According to DFT-PBEsol, lithium platinum hydride (Li2PtH6) [Fm-3m, #225] has a formation energy of -0.43 eV atom⁻¹.

According to PET-OMat-S (machine-learned potential), Ru6Ag6CuNi3 intermetallic [Fmm2, #42] (shear strain of +2.25% between the [001] and [100] directions) has a total energy per atom referenced to zero strain of 0.955 meV atom⁻¹ and a shear stress component of 0.920 GPa.